Simulation summary

gas-phase reaction ReCl5 → ReCl4 + Cl / a collision-limit estimate on ωB97M(2)//PBE0-D3(BJ) (remark: not checked against measurements; a ground state's spin is unsure) / log10 of an upper bound on the high-pressure rate constant in s⁻¹ (200 °C): -11.8 / log10 of an upper bound on the high-pressure rate constant in s⁻¹ (300 °C): -6.8 / log10 of an upper bound on the high-pressure rate constant in s⁻¹ (400 °C): -3.2
interstitial O in a-InGaZnO4 at a reduced density of 4.75 g/cm³, at a site where it rests at charge 0 as a peroxide ion, with O bonded to Ga at 1.91 Å, In at 2.21 Å, and O bonded to Zn at 2.06 Å, In at 2.22 Å / r²SCAN (remark: a learned potential made the glass; not checked against measurements, and a related check on crystals missed; one site in one model) / transition level above valence band (0/-2): 0.08 eV
freestanding anatase (I41/amd) TiO2 (112) slab with 6 cation layers, with 1 × (3 O replaced by 2 N) on each face per 29 Å² cell / LDA on r2SCAN+rVV10 geometries (remark: not checked against measurements; these methods wrongly put other TiO2 phases below rutile) / energy relative to the bulk rutile (P42/mnm) phase and free NH3 and H2O at 0 K: 1136.5 meV per cation / energy of the crystal that it was cut from relative to the bulk rutile (P42/mnm) phase: -35.8 meV per cation
hydroxylated monoclinic ZrO2(-111) with 4.5 μ-OH per nm², after adsorbing 3.0 HF/nm², removal of one surface atom as ZrF4(g), 1.33 nm² cell / rev-vdW-DF2//r2SCAN+rVV10 (remark: not checked against measurements; a rebuilt layer, which a real surface needn't reach; an upper bound) / removal energy (at the easiest site found, with any ligands taken from the surface): 6.72 eV
alpha-As2Te3 in C2/m, Na on As's site, on the 4i site with 3 Te neighbours at a mean 2.66 Å, with the pure elements as reservoirs / HSE (remark: a lower state may be missing; not checked against measurements) / formation energy with Fermi level in mid gap: -1.10 eV / most stable charge with Fermi level in mid gap: -2 e / formation energy with Fermi level at valence band top (charge 0): -0.76 eV / formation energy with Fermi level at valence band top (charge -2): -0.35 eV
non-crystalline In–Ga–Zn oxide with [In]:[Ga]:[Zn] = 3:1:2, O atom (bonded to 3 In and 1 Zn; 3.09 Å from the defect) at interstitial H (charge -1; as H on metal; nearest metals Ga at 1.6 Å, In at 2.2 Å, Zn at 3.2 Å, Zn at 3.3 Å and Zn at 3.3 Å) / LAK on r2SCAN geometries (remark: such values missed their lab check; a learned potential made the glass; usually not the lowest form at this charge; the sign means little, as η is near 1) / quadrupole coupling C_Q of ¹⁷O: 1.54 MHz
α-cristobalite SiO2(101) with 4.9 single Si-OH groups per nm², reaction O-Hf(NEt2)3* + H2O + H2O → O-Hf(NEt2)2(OH)* + HNEt2 + H2O (co-reactant's ligand exchange; following O-H* + Hf(NEt2)4 → O-Hf(NEt2)3* + HNEt2; the grafted Hf is bonded to one O and one OH of the surface), 1.63 nm² cell / transition-state theory on RPBE//r2SCAN+rVV10 (remark: r2SCAN+rVV10 missed its lab check on barriers; a barrierless path may exist; a higher saddle may lie on the way; a lower path may exist) / log10 of the rate constant of crossing the barrier in s⁻¹ (from the adsorbed state, 100 °C): 3.4 / log10 of the rate constant of crossing the barrier in s⁻¹ (from the adsorbed state, 200 °C): 5.1 / log10 of the rate constant of crossing the barrier in s⁻¹ (from the adsorbed state, 300 °C): 6.2 / log10 of the rate constant of crossing the barrier in s⁻¹ (from the adsorbed state, 400 °C): 7.0
RuO2⁻ + H dissociation channel of isolated RuO2H⁻ / ωB97M-V//ωB97X-D3(BJ) (remark: not checked against measurements) / dissociation energy at 0 K: 3.15 eV
an isolated pair of neutral Be and Ti atoms, lowest electronic state found, relative to the separate atoms / scalar-relativistic CCSD(T) (remark: not checked against measurements) / interaction energy (0.7 Å apart): 90.48 eV / interaction energy (0.8 Å apart): 54.72 eV / interaction energy (0.9 Å apart): 33.01 eV / interaction energy (1 Å apart): 20.28 eV / interaction energy (1.1 Å apart): 12.94 eV / interaction energy (1.2 Å apart): 8.718 eV
AlN, substitutional Li on the Al site neighboring H at an interstitial site, in its lowest form at each charge / r²SCAN (remark: not checked against measurements) / lowest principal value of the elastic dipole (positive if it expands the crystal) (charge -1, Fermi level at the valence band top): 1.0 eV / middle principal value of the elastic dipole (positive if it expands the crystal) (charge -1, Fermi level at the valence band top): 10.4 eV / highest principal value of the elastic dipole (positive if it expands the crystal) (charge -1, Fermi level at the valence band top): 10.4 eV
a-Si3N4 with 4.3 NH2/nm² and 4.3 NH/nm², reaction N-H* + HfCpCl3 → N-Hf(C5H5)Cl2* + HCl (HfCpCl3 = trichloro(cyclopentadienyl)hafnium) at a full inhibitor layer of acetylacetone (enol) (bound by Hacac + NH2* → C5H7O2* + NH3; 3.4 per nm²), less one molecule per cell,, 1.16 nm² cell, gas at 10 Pa / transition-state theory on r2SCAN+rVV10 (remark: not checked against measurements; from a constrained structure, not a true saddle; its edge-sharing tetrahedra may be unusually reactive; one patch of a glass that a learned potential made; the separated products may be too high; the slab has a lower form; with estimated vibrations) / log10 of the net rate per site in s⁻¹, ignoring competing reactions (150 °C): -17.9 / log10 of the net rate per site in s⁻¹, ignoring competing reactions (250 °C): -15.2 / log10 of the net rate per site in s⁻¹, ignoring competing reactions (350 °C): -13.3
CH2C on O-precovered Ir(111) (7.8 O/nm²), 1.03 nm² cell / rev-vdW-DF2 (remark: this method missed its lab check on clean surfaces) / formation energy (against CH4(g) and H2(g)): 2.40 eV / change in adsorption energy from the clean surface (positive if weaker): 1.06 eV
Cl GB diffusion in bcc Mo (along the Σ3(111)[1-10] STGB) / RPBE (remark: the same calculation in r2SCAN missed its lab check) / activation energy including any defect formation (along [1-10]): 1.40 eV / activation energy including any defect formation (along [11-2]): 1.42 eV / activation energy in the easiest direction minus the bulk's: -1.59 eV / activation energy in the easiest direction minus the bulk's, plus the segregation energy: -3.21 eV
amorphous HfO2 with 6.7 F per nm², inhibitor layer of (dimethylamino)trimethylsilane (bound by SiMe3(NMe2) + F* → C2H6N* + SiC3H9F), 1.19 nm² cell, 0.8 molecules per nm² / r2SCAN+rVV10 (remark: one patch of a glass that a learned potential made; the slab has a lower form; this layer may not form) / mean length of the N-Hf bonds to the surface: 2.32 Å / mean Bader charge of a molecule's largest adsorbed fragment: -0.61 e / change in the cell's dipole moment from the uninhibited surface (positive if its positive end points outward): 0.29 e Å
polar o-HfO2 with 18.8% of the cations replaced by Lu and 4.69% of the O sites left vacant as compensation, stress-free, one quasi-random Hf26Lu6O61 cell / r2SCAN+rVV10 (remark: the polar phase is strongly distorted; a more distorted form of the stress-free polar phase is lower) / mean static permittivity (at fixed strain): 23.8 / static permittivity along the long axis a (at fixed strain): 20.1 / static permittivity along b (at fixed strain): 23.9 / static permittivity along the polar axis c (at fixed strain): 27.4
non-crystalline In–Ga–Zn oxide with [In]:[Ga]:[Zn] = 4:1:1, O atom (bonded to 2 In and 1 Ga at 1.90 to 2.19 Å), defect-free, quenched sample 2 / r²SCAN (remark: such values missed their lab check; a learned potential made the glass) / quadrupole coupling C_Q of ¹⁷O: 4.49 MHz / field-gradient asymmetry η: 0.82